Computed values

| Compound | System | Method | Remark | Result |
|---|---|---|---|---|
| reaction H2* → 2 H* on Cl-precovered (8.9 nm⁻²), Si-terminated Mo3Si(110) | A = 1.35 nm² | rev-vdW-DF2 | not checked against measurements | reaction energy (each species adsorbed separately) -0.41 eV |
| reaction Al(dmap)* → Al* + dmap* on Al-terminated NiAl(100) | dmap: 1-dimethylamino-2-propoxide | RPBE//rev-vdW-DF2 | this method puts whole depositions too far uphill | reaction energy (each species adsorbed separately) -0.09 eV |
| the reaction cyclo[CCCH2CH2CCCH2CH]* + O* → cyclo[CCCH2CH2CCCHCH]* + OH* on Ir(100) | - | optB88-vdW//rev-vdW-DF2 | not checked against measurements | reaction energy (each species adsorbed separately) -0.13 eV |
| reaction Ni(tmeda)Cl2* + H* → Ni(tmeda)Cl* + HCl* on Al-terminated Ni2Al3(10-11) | tmeda: tetramethylethylenediamine | RPBE//rev-vdW-DF2 | this method puts whole depositions too far uphill | reaction energy (each species adsorbed separately) 1.31 eV |
| the reaction Cu(P(CH3)3)(Cp)* + H* → Cu(P(CH3)3)* + CpH* on Al/Cu-terminated η2-CuAl(001) (axes b < c < a) | - | optB88-vdW//rev-vdW-DF2 | this method puts whole depositions too far uphill | reaction energy (each species adsorbed separately) -0.99 eV |
| cleavage of iodine from surface-bound SiF3I, with SiF3 and I both staying adsorbed, on Mo5Si3(110) terminated by silicon | - | rev-vdW-DF2 | not checked against measurements | reaction energy (each species adsorbed separately) -1.86 eV |
| the reaction Hf(N(CH3)2)(Cp)* → Hf(Cp)* + N(CH3)2* on Hf/N-terminated HfN(100) | - | optB88-vdW//rev-vdW-DF2 | this method puts whole depositions too far uphill | reaction energy (each species adsorbed separately) 1.13 eV |
| the reaction cyclo[CCH(O)CH2CH2CCHCHCH2]* + O* → cyclo[CCH(O)CH2CH2CCHCHCH]* + OH* on Rh(100) | - | RPBE//rev-vdW-DF2 | not checked against measurements | reaction energy (each species adsorbed separately) -0.41 eV |
| the reaction RuO(cymene)* → Ru(cymene)* + O* on Ru(10-15) precovered with 8.9 O per nm² | 1.69 nm² cell, cymene: p-cymene | r2SCAN+rVV10//rev-vdW-DF2 | this method puts whole depositions too far uphill; the layer rearranges into a higher form than its reference, and a lower one may exist; the layer rearranges into a lower form than its reference; the layer has a lower arrangement that the search missed; the search may have missed a lower arrangement of the layer | reaction energy (each species adsorbed separately) -0.86 eV |
| amorphous GeO2 | reaction Ge-O + HCl → Ge-Cl + H-O of one molecule with one Ge-O bond, at one 1.74 Å bond picked as typical, with the attacked Ge bonded to 4 O, and the leaving O to 2 Ge at an angle of 126° to the bond | r2SCAN on r2SCAN+rVV10 geometries | the same calculation in r2SCAN+rVV10 missed its lab check on reaction energies; a learned potential made the glass; the attacked bond doesn't fully break | reaction energy (from the free gas and the empty glass, negative if favourable) 0.87 eV |
| H-Si(100) surface (2×1, 1 H on each dimer atom) | etch step H(g) → H (on the site's neighbour Si), with the surface's Si-Si parted (the first reaction of H• near the Si-Si back bond of (*Si)2(*SiH)SiH; biaxially strained by +2%), in-plane cell area of 1.23 nm² | HSE06-D3(BJ)//r2SCAN+rVV10 with a ωB97M-V cluster correction | not checked against measurements | reaction energy (from the separated reactants to the product) -1.02 eV |
| reaction Al(iPr-amd)(CH3)* → Al(iPr-amd)* + CH3* on Al/Cu-terminated θ-CuAl2(101) | iPr-amd: N,N'-diisopropylacetamidinate | RPBE//rev-vdW-DF2 | this method puts whole depositions too far uphill | reaction energy (each species adsorbed separately) -0.17 eV |
| reaction Zr(N(CH3)2)3(Cp)* + H* → Zr(N(CH3)2)3* + CpH* on Al-terminated D023-ZrAl3(110) | - | r2SCAN+rVV10//rev-vdW-DF2 | this method puts whole depositions too far uphill | reaction energy (each species adsorbed separately) -0.40 eV |
| low-cristobalite SiO2(101) carrying 4.9 single (Q³) SiOH groups per 100 Å² | reaction O-AlMe(OiPr)* + NH3 → O-AlMe(NH2)* + iPrOH (co-reactant's ligand exchange; following O-H* + AlMe2(OiPr) → O-AlMe(OiPr)* + CH4; the grafted Al is bonded to one O and one OH of the surface), simulation cell of area 1.63 nm² | HSE06-D3(BJ)//r2SCAN+rVV10 | not checked against measurements | reaction energy (from the separated reactants to the separated products, at the best site found) 0.79 eV; reaction energy (from the separated reactants to the adsorbed products, before desorption) -0.24 eV |
| amorphous In2O3 | reaction In-O + NH3 → In-NH2 + H-O of one molecule with one In-O bond, at one 2.1 Å bond picked for a low transition state, with the attacked In bonded to 5 O, and the leaving O to 4 In at angles of 109°, 122° and 123° to the bond | r2SCAN on r2SCAN+rVV10 geometries | the same calculation in r2SCAN+rVV10 missed its lab check on reaction energies; a learned potential made the glass; other bonds change too; the search is unsure in glasses with a metal; includes a lasting rearrangement of the glass | reaction energy (from the free gas and the empty glass, negative if favourable) 0.93 eV |
| β-Si3N4(0001) with 6.0 NH2 and 6.0 NH per nm² | reaction N-Zr(NH2)2(NMe2)* + NH3 → N-Zr(NH2)3* + HNMe2 (co-reactant's ligand exchange; following N-H* + Zr(NMe2)4 → N-Zr(NMe2)3* + HNMe2 and then N-Zr(NMe2)3* + NH3 → N-Zr(NH2)(NMe2)2* + HNMe2 and then N-Zr(NH2)(NMe2)2* + NH3 → N-Zr(NH2)2(NMe2)* + HNMe2; the grafted Zr is bonded to one N, one NH and one NH2 of the surface), 1.50 nm² cell | RPBE//r2SCAN+rVV10 | not checked against measurements | reaction energy (from the separated reactants to the separated products) 0.10 eV; reaction energy (from the separated reactants to the separated products, at the best site found) -0.05 eV; reaction energy (from the separated reactants to the adsorbed products, before desorption) 0.37 eV; desorption energy of the gaseous product -0.27 eV |
| the reaction SiH4* → SiH3* + H* on Si-terminated tetragonal WSi2(112) precovered with 18.5 W per nm² | 1.24 nm² cell | rev-vdW-DF2 | not checked against measurements; an adsorbed state may be short-lived; it may split as it lands; the layer is metastable | reaction energy (each species adsorbed separately) -1.10 eV |
| reaction Ta(NH2)Cp(CO)3* → TaCp(CO)3* + NH2* on N-terminated ε-TaN(10-11) | - | rev-vdW-DF2 | this method puts whole depositions too far uphill | reaction energy (each species adsorbed separately) -1.70 eV |
| La2Si2O7 (amorphous) | reaction La-O + HBr → La-Br + H-O of one molecule with one La-O bond, lowest of all such bonds tested | PBE0-D3(BJ) on r2SCAN+rVV10 geometries | the same calculation in r2SCAN+rVV10 missed its lab check on reaction energies; a learned potential made the glass; the search is unsure in glasses with a metal; the attacked bond doesn't fully break | reaction energy (from the free gas and the empty glass, negative if favourable) -2.04 eV |
| otherwise H-covered C(001)-2×1 (diamond) | reaction CH3* + H* → CH4(g) (recombinative desorption) at the two atoms of one dimer (C-CH3 and C-H), surface supercell of 1.01 nm² | r2SCAN+rVV10 | not checked against measurements | reaction energy (to the separated products) 3.01 eV; reaction energy (to the adsorbed products, before desorption) 2.87 eV; desorption energy of the gaseous product 0.14 eV |
| the reaction Al(CH3)3* + WBr5* → Al(CH3)3Br* + WBr4* on W(110) | - | RPBE//rev-vdW-DF2 | this method puts whole depositions too far uphill; a bond is so stretched that an adsorbate may be little more than its pieces | reaction energy (each species adsorbed separately) -1.08 eV |
| WO3 (amorphous) | reaction W-O + H2S → W-SH + H-O of one molecule with one W-O bond, representative scissile bond of 2.02 Å, attacked W center 5-fold coordinated by O, departing O 2-fold by W with a bond angle of 170° | rev-vdW-DF2 on r2SCAN+rVV10 geometries | the same calculation in r2SCAN+rVV10 missed its lab check on reaction energies; a learned potential made the glass; other bonds change too; its cells are open ones, with large voids; the search is unsure in glasses with a metal; the attacked bond doesn't fully break | reaction energy (from the free gas and the empty glass, negative if favourable) -0.41 eV |
| reaction Mo(N(CH3)2)4(NH3)* → Mo(N(CH3)2)3(NH3)* + N(CH3)2* on Mo/N-terminated β-Mo2N(001) | - | r2SCAN+rVV10//rev-vdW-DF2 | this method puts whole depositions too far uphill; may include the slab's own magnetism | reaction energy (each species adsorbed separately) -1.06 eV |
| surface reaction SiH4(ads) → SiH3(ads) + H(ads) on Cp-covered Mo(110) (2.3 Cp nm⁻²) | A = 1.75 nm² | r2SCAN+rVV10//rev-vdW-DF2 | not checked against measurements; an adsorbed state may be short-lived; it may split as it lands | reaction energy (each species adsorbed separately) -0.50 eV |
| amorphous Al2O3 surface with 7.2 fluorine atoms per square nanometer | etch step *AlF + *O + HF(g) + H2O(g) → *AlF-F + *O-H + H2O(g) (HF splitting its H-F bond over AlF and O, with H2O as the proton's relay), one Al at the site, coordinated before reaction to one F (1.78 Å) and four O (1.80, 1.88, 1.88, 1.88 Å), cell area 1.11 nm² | r2SCAN+rVV10 | not checked against measurements; a surface atom is also pulled from its site; one patch of a glass that a learned potential made; one site of one small amorphous model; the surface is metastable, as it has a lower form | reaction energy (from the separated reactants to the separated products) -1.40 eV; reaction energy (from the separated reactants to the adsorbed products, before desorption) -2.42 eV; desorption energy of the gaseous product 1.03 eV |
| CH3NC(CH3)NCH2* + O* -> CH3NC(CH3)NCH* + OH* on Cu (111) | - | RPBE//rev-vdW-DF2 | not checked against measurements | reaction energy (each species adsorbed separately) 0.01 eV |
| the reaction Al(CH3)3* → Al(CH3)2* + CH3* on Al/Ir-terminated IrAl(110) precovered with 2.9 PF3 per nm² | 1.02 nm² cell | RPBE//rev-vdW-DF2 | this method puts whole depositions too far uphill; a bond is so stretched that an adsorbate may be little more than its pieces; an adsorbed state may be short-lived | reaction energy (each species adsorbed separately) -0.91 eV |
| H-covered Ge(001)-2×1 | reaction GeCl4(g) + H* → GeCl3* + HCl(g) (exchange with a surface group; the two bonds swap partners) at a surface Ge atom, 2.56 nm² cell | RPBE//r2SCAN+rVV10 | not checked against measurements | reaction energy (from the separated reactants to the separated products) 0.01 eV |
| COH* → CO* + H* on the Si/Ti-terminated C54-TiSi2(131) surface (lattice parameters a < b < c) | - | optB88-vdW//rev-vdW-DF2 | not checked against measurements | reaction energy (each species adsorbed separately) -0.88 eV |
| NH2/OH/NH-terminated a-Si2N2O (1.7, 3.4 and 3.4 groups/nm², respectively) | etch step (*NH)2(*O)SiF + HCl(g) → (*NH)2SiClF + *OH (HCl breaking the Si-O back bond), Si center with initial d(Si–F) = 1.59 Å, d(Si–O) = 1.64 Å and d(Si–N) = 1.69, 1.71 Å, breaking the 1.64 Å bond, cell area 1.18 nm² | HSE06-D3(BJ)//r2SCAN+rVV10 | not checked against measurements; one patch of a glass that a learned potential made; one site of one small amorphous model; the surface is metastable, as it has a lower form | reaction energy (from the separated reactants to the product, at the best site found) -0.33 eV |
| NH* + O* → OH* + N* on Ti5Si3 (0001), mixed Si–Ti terminated surface | - | r2SCAN+rVV10//rev-vdW-DF2 | not checked against measurements; run without spin, with rev-vdW-DF2's change with spin added; the program warned about an electronic state; an adsorbed atom has sunk below the surface | reaction energy (each species adsorbed separately) -0.33 eV |
| bare (10-10) surface of wurtzite ZnO | etch step *ZnBr + *O + HBr(g) → *ZnBr-Br + *O-H, where Br is shared with Zn (HBr splitting its H-Br bond; once the site has reacted with 1 HBr), in-plane cell area of 1.34 nm² | rev-vdW-DF2//r2SCAN+rVV10 | not checked against measurements | reaction energy (from the separated reactants to the product) -2.00 eV |